Tl$_{2}$AgPbBr$_{5}$ in Cmc2$_{1}$ by r²SCAN+rVV10 => mean atomic volume 31.7 Å³ per atom
Ru$_{2}$SnP in Pmmn by r²SCAN => calculated band-gap energy (incl. SOC) 0.00 eV
SrCa$_{5}$Bi$_{6}$ in P2/m by r²SCAN+rVV10 => Re(ε) at 633 nm -1.5, imaginary dielectric function ε$_{2}$(633 nm) 9.0
ZnFe2F6 in P42/mnm by r²SCAN+U => closest Zn–F contact distance 1.99 Å, closest Fe–F contact distance 2.01 Å